Simulation summary

| Crystal | Space group | Case | lab value | Theory | Remark | Formation energy [eV atom⁻¹] |
|---|---|---|---|---|---|---|
| Ta<sub>2</sub>Nb<sub>2</sub>CrN<sub>5</sub> (tantalum niobium chromium nitride) | I4mm | - | - | BEEF-vdW | not the ground state; doubtful: it includes the strain energy of another functional's geometry | -0.79 |
| intermetallic V<sub>4</sub>CrCo | P4/mmm | - | - | HSE06 hybrid DFT | doubtful: it includes the strain energy of another functional's geometry | 0.16 |
| Li<sub>2</sub>SrAg<sub>2</sub>P<sub>2</sub> (lithium strontium silver phosphide) | R-3m | - | - | HSE06 hybrid DFT | doubtful: it includes the strain energy of another functional's geometry | -0.70 |
| ZrTaSnSe<sub>6</sub> (zirconium tantalum tin selenide) | Cm | - | - | HSE06+D3(BJ) | doubtful: it includes the strain energy of another functional's geometry | -0.90 |
| La4Y4Sc | I4/mmm | - | - | vdW-DF | - | 0.05 |
| ordered Pd<sub>4</sub>Te<sub>0.5</sub>S<sub>0.5</sub> | P-4 | - | - | SevenNet-l3i5 (machine-learned potential) | - | -0.17 |
| barytocalcite BaCaC2O6 | - | - | - | MACE-MPA-0 (machine-learned potential) | - | -2.45 |
| intermetallic V<sub>3</sub>Mn<sub>2</sub>Al<sub>2</sub> | R-3m | - | - | DFT (PBEsol) | - | -0.27 |
| Li<sub>2</sub>AgAsSe<sub>4</sub> | I-42m | - | - | PET-MAD-S 1.6 (machine-learned potential) | - | -0.59 |
| intermetallic Nb<sub>10</sub>Mo | C2/m | - | - | MACE-MPA-0 (machine-learned potential) | - | -0.02 |
| intermetallic Mo<sub>2</sub>V<sub>3</sub>Co | R-3m | - | - | r2SCAN+rVV10 | doubtful: the reference from which the result counts may be unsound | 0.04 |
| Ba3LiZn2Cd3Ga6 | C2 | - | - | r2SCAN meta-GGA | - | -0.36 |
| Sc6FeZn5 | Immm | - | - | MACE-MPA-0 (machine-learned potential) | - | -0.33 |
| NbMoCr2C2 | P4mm | - | - | DFT (PBEsol) | - | -0.22 |
| KClF<sub>6</sub> | R-3 | - | - | r2SCAN meta-GGA | - | -1.28 |
| intermetallic Ti<sub>2</sub>Ni<sub>3</sub>Cu | P-3m1 | - | - | PET-OMat-S (machine-learned potential) | - | -0.34 |
| IrPt2Sn4 | R-3m | - | - | DFT (PBEsol) | - | -0.43 |
| intermetallic IrRh<sub>2</sub>In<sub>3</sub> | Cmmm | - | - | r2SCAN+SOC | doubtful: it includes the strain energy of another functional's geometry | -0.39 |
| AlGeTe<sub>3</sub> | P-31m | - | - | vdW-DF-cx | doubtful: it includes the strain energy of another functional's geometry | -0.22 |
| InBiO<sub>2</sub> (indium bismuth oxide) | R-3m | - | - | DFT (PBEsol) | - | -1.26 |
| VB (vanadium boride) | Pnma | - | VB (Cmcm): formation enthalpy = -138.49 kJ/mol (298 K) | DFT (PBEsol) | - | -0.90 |
| intermetallic CaCu<sub>4</sub>Zn<sub>4</sub> | I4/m | - | - | DFT (PBEsol) | - | -0.08 |
| CuAg<sub>3</sub>Zn<sub>2</sub>Ge<sub>2</sub>Se<sub>8</sub> | C2 | - | - | r2SCAN meta-GGA | - | -0.38 |
| MgPdGa | I4mm | - | - | rev-vdW-DF2 | doubtful: it includes the strain energy of another functional's geometry | -0.56 |
| Sn<sub>3</sub>GeSSe<sub>7</sub> | Cm | ultrathin sheet, 1 layer | - | PET-MAD-S 1.6+D3(BJ) (machine-learned potential) | - | -0.30 |
| Ba4Pd2Au | R-3m | - | - | r2SCAN meta-GGA | - | -0.56 |
| Ag4Zn | C2/m | - | - | DFT (PBEsol) | - | -0.03 |
| MoRhP (molybdenum rhodium phosphide) | Pnma | - | - | HSE06 hybrid DFT | doubtful: it includes the strain energy of another functional's geometry | -0.77 |
| intermetallic Au<sub>8</sub>Ga<sub>3</sub>Sn<sub>2</sub> | C2/m | - | - | HSE06 hybrid DFT | doubtful: it includes the strain energy of another functional's geometry | -0.08 |
| La2Sc2HfZrPt4 | C222 | - | - | HSE06 hybrid DFT | - | -1.08 |
| HfZrS3Se | C2/m | - | - | r2SCAN+rVV10 | doubtful: it includes the strain energy of another functional's geometry | -1.80 |
| Mg<sub>4</sub>BC | P3m1 | - | - | r2SCAN meta-GGA | - | 0.05 |